Simulation summary

H2O adsorbed on Ru(10-15) precovered with 1.2 chd per nm², 1.69 nm² cell, chd: 1,3-cyclohexadiene
functional: rev-vdW-DF2
shortest bond from adsorbate O to surface Ru: 2.29 Å
O-H bond length within the adsorbate: 0.99 Å